First-principles data

hexagonal niobium nickel silicide (NbNiSi) in P6_3mc, no. 186; r²SCAN; E_form -0.6 eV atom⁻¹
rhombohedral ZnCd4S2Se3 in R3m, no. 160, +2% equibiaxial strain in (0001); LDA; calculated band gap E_g 0.5 eV
trigonal potassium bismuth fluoride (KBiF6) in P312, no. 149; r²SCAN (remark: doubtful: it relaxed to a cell whose proportions differ from the given one's by over 8%; without LO-TO splitting); maximum zone-center phonon frequency (no LO-TO splitting) 559 cm⁻¹
tetragonal scandium gallium aluminum nitride (ScGa2AlN4) in P-4m2, no. 115, -3% equibiaxial strain in (110); GGA-PBEsol; strain-induced change in total energy 15.20 meV/atom; average of the two in-plane principal stresses (tension taken as positive) -6.917 GPa
tetragonal strontium gallium sulfide (SrGa2S4) in I422, no. 97; GGA-PBEsol; average volume per atom 23 Å³ per atom
tetragonal silver scandium telluride (AgScTe2) in P-4m2, no. 115; HSE; calculated band gap E_g 2.2 eV
ZnN6 in C2; r²SCAN; static ε_r 5
rhombohedral magnesium bismuth oxide (MgBiO3) in R-3, no. 148, -1% equibiaxial strain in (10-10); BEEF-vdW; strain-induced change in total energy 2.111 meV/atom; average of the two in-plane principal stresses (tension taken as positive) -2.165 GPa